Simulation summary

| compound | case | method | largest chlorine–tantalum–phosphorus bond angle [degrees] |
|---|---|---|---|
| gaseous TaCl5(PH3) | name: pentachloro(phosphine)tantalum | ωB97X-D3(BJ) | 176 |